Computed values

r2SCAN+D4 run on BeGaAlSe₄ [I4̄, No. 82], neutral Vac_Al, 56-atom cell finished: net spin moment of the cell = 3 μB, largest spin moment on one atom = 0.340 μB
WC run on NbTi₃O₈ [Cm, No. 8], P_O (site 3 of 8), 1 in 24 (remark: doubtful: it includes the strain energy of another functional's geometry) finished: substitution energy = 6.44 eV
HSE06 run on YSc2PtGa3Ge2 [Amm2] finished: calculated band gap = 0.00 eV
optB88-vdW run on TaSn₂ [I4/mcm, No. 140], (101)-oriented surface, 4.3 Å film (remark: doubtful: it includes the strain energy of another functional's geometry) finished: surface energy = 0.89 J/m2
PBEsol run on LaNi₄Ge₂ [I4/mcm, No. 140], (101)-oriented surface, 10.5 Å film finished: work function = 3.79 eV
r2SCAN run on BaSi2, (010) film, about 8 Å thick finished: electron affinity = 3.49 eV
WC run on Y₃HfNi₈ [R3m, No. 160], neutral Vac_Y (next to 12 Ni and 4 Y), 36-atom cell, from the pure elements (remark: doubtful: it includes the strain energy of another functional's geometry) finished: formation energy = 0.56 eV
HISS run on Na2Nb2Se3S [P3m1], (11-20) surface, 8.7 Å film finished: ionization potential = 4.92 eV
PBEsol run on MgRh₂Si [Fm3̄m, No. 225], neutral Si_Mg, 32-atom cell, from the pure elements finished: formation energy = 0.18 eV
r2SCAN run on Au₄GeP₁₀ [R3m, No. 160] finished: density of states within about 0.4 eV of the Fermi level = 0.122 states/eV per atom
r2SCAN run on Ti₄AlC₂S [P6̄m2, No. 187], (112̄0)-oriented surface, 4.7 Å film finished: work function = 3.90 eV
r2SCAN run on Ta₈W [I4/mmm, No. 139], neutral Hᵢ, 27-atom cell finished: density of states within about 0.4 eV of the Fermi level = 1.076 states/eV per atom
r2SCAN run on In₃GaAl₂Sb₆ [P2, No. 3], Hg_In (site 1 of 2), 1 in 6 finished: lattice constant a = 6.304 Å, lattice constant b = 6.381 Å, lattice constant c = 10.03 Å, mean distance from the doped site to its 4 nearest neighbours = 2.786 Å, change in volume per atom = -0.400 %
SevenNet-0 (machine-learned potential) run on ZnInF₆ [R3̄, No. 148] finished: formation energy = -2.04 eV/atom
r2SCAN run on ScCoCuIn [F4̄3m, No. 216] (remark: doubtful) finished: largest spin moment on one atom = 1.629 μB
PBEsol run on MgRuNiAl [F4̄3m, No. 216], neutral Mg_Ni, 32-atom cell finished: density of states within about 0.4 eV of the Fermi level = 0.392 states/eV per atom
r2SCAN+D3(BJ)-ATM run on AgIn₆Au₅Sn₃ [P1, No. 1], neutral Vac_Sn (site 2 of 3), 30-atom cell finished: density of states within about 0.4 eV of the Fermi level = 0.350 states/eV per atom
HSE06 run on ScMo₅ [Cmmm, No. 65], (100)-oriented surface, 11.1 Å film finished: work function = 4.44 eV
HSE06 run on CuGa₂Te₄, (101) slab, about 10 Å thick (on the ordered crystal's own axes) finished: work function = 5.35 eV
MGGAC run on ordered LiCl₀.₅Br₀.₅ [P4̄m2, No. 115], neutral Vac_Br, 32-atom cell finished: net spin moment of the cell = 1.004 μB, largest spin moment on one atom = 0.006 μB
vdW-DF3-opt1 run on BaIrGa₂ [R3̄m, No. 166], (112̄0)-oriented surface, 8.6 Å film (remark: doubtful: it includes the strain energy of another functional's geometry) finished: surface energy = 1.09 J/m2
HSE06 run on WTi2VO8 [Cmmm] (remark: not the ground state) finished: density of states within about 0.4 eV of the Fermi level = 0.163 states/eV per atom, spin polarisation near the Fermi level = 85.31 %, largest spin moment on one atom = 1.773 μB
HSE06 run on Mn₃Ga₂Al₂ [C2/m, No. 12], (100)-oriented surface, 4.0 Å film finished: work function = 4.38 eV
r2SCAN run on La₄GeAsS₂ [P2/m, No. 10], neutral Vac_S (site 2 of 2), 32-atom cell finished: mean outward shift of the defect site's first shell of neighbours = 0.045 Å, largest shift of a host atom = 0.059 Å
r2SCAN run on BaCa4Te5 [C2/m] finished: volume = 34.7 Å³/atom
HSE06 run on NaScS₂ [R3̄m, No. 166], (112̄0)-oriented surface, 5.6 Å film finished: mean distance to the nearest neighbour = 2.552 Å, distance between the film's outermost nuclei = 3.958 Å, shortest distance between two atoms = 2.416 Å
r2SCAN run on TiNb2C2 [C2/c], (110) surface, 8.9 Å film finished: density of states within about 0.2 eV of the Fermi level = 0.487 states/eV per atom
r2SCAN run on Ca₄OCl₆ [P6₃mc, No. 186], S_O, 1 in 4 finished: lattice constant a = 9.204 Å, lattice constant c = 6.874 Å, mean distance from the doped site to its 4 nearest neighbours = 2.556 Å, change in volume per atom = 3.688 %
PBEsol run on MgTiAu4 [Cmmm] finished: formation energy = -0.51 eV/atom
PBEsol run on Ga₅Al₃As₆Sb₂ [Pm, No. 6], neutral Vac_Ga (site 2 of 5), 32-atom cell finished: calculated widest gap near the Fermi level = 0.352 eV, calculated gap between filled and empty levels = 0.000 eV
r2SCAN run on CaMg3Zn [P21/m], (010) surface, 8.5 Å film finished: surface energy = 0.77 J/m2
r2SCAN run on Sn4Cd4S4Te3Se [Fmm2] finished: density of states within about 0.4 eV of the Fermi level = 0.116 states/eV per atom